Simulation summary

Within DFT-r2SCAN, praseodymium iridium germanide (Pr₂Ir₃Ge₅) (Ibam) is found to have a free-carrier plasma energy without interband screening of 2.53 eV, a smallest eigenvalue of the unscreened plasma frequency tensor of 2.41 eV, a lowest plasmon energy ħω_pl of 16.97 eV, a solar absorptance at zero transmittance of 51 %, a visible light transmittance of a 10 nm film of 30 % and a bandwidth of hyperbolic dispersion of 0.00 eV.
Within DFT-r2SCAN, Ca₃AgIn₃Sn₂ intermetallic (P-62m) is found to have a free-carrier plasma energy without interband screening of 3.23 eV, a smallest eigenvalue of the unscreened plasma frequency tensor of 3.05 eV, a lowest plasmon energy ħω_pl of 11.61 eV, a −ε_1/ε_2 at 633 nm of 0.29, a solar absorptance at zero transmittance of 40 % and a visible light transmittance of a 10 nm film of 19 %.
GaGeIr₂Mn₂Ti₂ (P-4m2) was studied in DFT-r2SCAN, where its free-carrier plasma energy without interband screening equals 2.32 eV, its smallest eigenvalue of the unscreened plasma frequency tensor equals 2.10 eV, its lowest plasmon energy ħω_pl equals 17.24 eV, its solar absorptance at zero transmittance equals 49 %, its visible light transmittance of a 10 nm film equals 22 % and its bandwidth of hyperbolic dispersion equals 0.00 eV.
Within DFT-r2SCAN, Co₂Ni₉Zn intermetallic (P4/mmm) is found to have a free-carrier plasma energy without interband screening of 5.99 eV, a smallest eigenvalue of the unscreened plasma frequency tensor of 5.58 eV, a lowest plasmon energy ħω_pl of 11.26 eV, a −ε_1/ε_2 at 633 nm of 0.53, a solar absorptance at zero transmittance of 28 % and a visible light transmittance of a 10 nm film of 18 %.